1. amorphous oxide with a metal composition of In:Ga:Zn = 5:1:6, O atom (bonded to 2 In and 1 Zn; 3.88 Å from the defect) at interstitial H (charge -1; as a hydroxyl; nearest metals Zn at 2.3 Å, Zn at 2.3 Å, Zn at 2.5 Å, In at 2.6 Å and Ga at 2.7 Å): DFT-r2SCAN (remark: such values missed their lab check; a learned potential made the glass; it may ionize in a larger cell; metals trap two of the electrons, and in HSE06 such forms are almost never as stable as charge +1; includes a lasting rearrangement of the glass) ¹⁷O C_Q 4.04 MHz, electric-field-gradient (EFG) asymmetry η 0.53
2. H_Se in free-standing monolayer 1T-HfSe2: DFT-HSE06 (remark: a shallow level, mostly set by the cell's size; depends on the cell's size; such values missed their lab check) E(+/0) - E_VBM 1.14 eV, donor ionization energy (+/0) 0.22 eV, vacuum-referenced (+1/0) charge transition level -5.00 eV
3. β-silicon nitride, Si–O complex (Si_N–O_i), 0 charge state, spin-1/2, at the N site with 3 Si neighbors at an average distance of 1.74 Å, near-C1 symmetry: DFT-HSE06 (remark: this charge is never the stable one) net spin magnetization summed over all N sites 0.23 electrons, net spin magnetization summed over all O sites 0.04 electrons, net spin magnetization summed over all Si sites 0.72 electrons
4. tantalum mononitride in P-6m2, hexagonal, WC prototype, [2-1-10] compression, all other stresses zero: DFT-r2SCAN strain perpendicular to both the compression axis and [0001] at 0.8% axial shortening 0.2 %, strain perpendicular to both the compression axis and [0001] at 2% axial shortening 0.6 %, strain perpendicular to both the compression axis and [0001] at 4% axial shortening 1.1 %, strain perpendicular to both the compression axis and [0001] at 6% axial shortening 1.4 %, strain perpendicular to both the compression axis and [0001] at 8% axial shortening 2.0 %, strain perpendicular to both the compression axis and [0001] at 10% axial shortening 2.4 %
5. vacancy-compensated Be-doped ZrO2 (monoclinic, P21/c) with 9.38% Be on cation sites and 4.69% vacancies on O sites, zero pressure, one Zr29Be3O61 SQS: r²SCAN+rVV10 angle between the a and c axes of the monoclinic cell (β) 99.0 °, volume per cation 34.96 Å^3
6. gaseous PtCl, name: platinum monochloride: ωB97M-V without VV10//ωB97X-D3(BJ) (remark: not checked against measurements) orientationally averaged static electronic polarizability 7.82 Å^3
7. V_N near the Al2O3/Al0.25Ga0.75N(0001) interface, 1.5 Å from interface 1 toward the Al0.25Ga0.75N bulk, Ga-polar Al0.25Ga0.75N(0001) in contact with Al2O3, site with 1 Al, 3 Ga nearest neighbours: DFT-HSE06 (remark: one site in one model; one charge is only metastable; this method missed its lab check) Fermi level position above the Al0.25Ga0.75N VBM where the stable charge state changes between -1 and -2 4.29 eV, depth of the (-1/-2) level below the Al0.25Ga0.75N conduction band minimum -0.58 eV, Et − Ev (-1/-2), a-Al2O3 4.51 eV, trap level (-1/-2) below EC of a-Al2O3 0.92 eV, Fermi level position above the Al0.25Ga0.75N VBM where the stable charge state changes between -2 and -3 4.29 eV, depth of the (-2/-3) level below the Al0.25Ga0.75N conduction band minimum -0.58 eV
8. amorphous InGaZnO4 quenched at 270 K/ps, O atom (bonded to 2 In, 1 Ga and 1 Zn; 2.93 Å from the defect) at an O vacancy (charge +2; the missing O was bonded to 1 In, 1 Ga and 2 Zn; nearest metals Ga at 2.2 Å, In at 2.4 Å, Zn at 2.7 Å, Zn at 2.9 Å and Ga at 3.3 Å): DFT-r2SCAN (remark: not checked against measurements; a learned potential made the glass; without the cell's charged background, about 0.2 eV higher per unit of positive charge; with the core hole its sign may differ) initial-state O 1s core-level binding energy shift relative to the O average in the defect-free film 0.06 eV, O 1s binding energy shift without final-state effects, relative to the same atom in the absence of the defect 0.05 eV
9. P segregant at the Ti-terminated Ir(111)/TiN(111) coincidence interface, most open Ir site, solute density 1/1.02 nm⁻², coincidence cell 16:13, twist 13.9°, ε(TiN) = 0.8%, 0.8%: DFT-r2SCAN (remark: not checked against measurements; an idealized interface, with no sites tried inside the TiN) solute segregation energy, referenced to a substitutional site in bulk Ir (negative values favour segregation) -0.39 eV
10. C–O bond scission in cyclo[CH(O)CHCHCHCH]* to give C5H5* and O* on Mo(321): r²SCAN+rVV10//rev-vdW-DF2 (remark: the same calculation in rev-vdW-DF2 missed its lab check) Ea from the adsorbed reactant 0.31 eV
11. 3-atom Zn nucleus on a Ru(0001) substrate, lowest-energy isomer identified, without surface reaction: r²SCAN+rVV10 (remark: this method missed its lab check; the program warned about an electronic state) −E_form per atom of the adsorbed cluster, relative to isolated adatoms (positive = stable) 0.06 eV, energy cost of splitting off one atom as an isolated adatom 0.17 eV, energy per atom relative to the bulk metal -0.45 eV, cohesive energy per atom of the adsorbed cluster, including its bonding to the surface, vs. free atoms (positive = bound) 2.13 eV
12. indium(III) phosphide, interstitial Au (Au_i): DD-RSH-CAM + a hydrogenic model with r²SCAN's band mass (remark: a lower state may be missing; spin-orbit coupling matters here, and is left out; less sure for a partly filled d or f shell; this method missed its lab check) E(+/0) - E_VBM 1.45 eV, donor ionization energy (+/0) 0.00 eV